Computed values

Crystal; Case; Method; Product bond length r(Al–N) for the newly formed bond [Å]
β-Si3N4(0001) surface with 6.0 NH2/nm² and 6.0 NH/nm²; reaction N-H* + AlMeCl2 → N-AlCl2* + CH4 (first ligand exchange), simulation cell of area 1.50 nm²; r2SCAN+rVV10; 1.74